Calculated properties

According to GFN1-xTB (tight binding), B4As3P [#215] has a compression modulus of 156 GPa. At the DFT-PBEsol level, Cu6GaGe [#187] shows a compression modulus of 150 GPa. At the SevenNet-0 (machine-learned potential) level, RuIrCuAl3 [#10] shows a compression modulus of 131 GPa. At the DFT (r2SCAN) level, In2GeBr2I2 [#12] (remark: doubtful: it relaxed to a cell whose proportions differ from the given one's by over 8%) shows a compression modulus of 18 GPa. According to SevenNet-0 (machine-learned potential), CaRhO6Br [P312] has a compression modulus of 79 GPa. At the DFT-PBEsol level, Hf3Se [#63] shows a compression modulus of 132 GPa. At the DFT-PBEsol level, Ta2MoCN2 [#40] shows a compression modulus of 317 GPa. According to rVV10, Mo2ZrS3Te3 [#156] has a compression modulus of 41 GPa.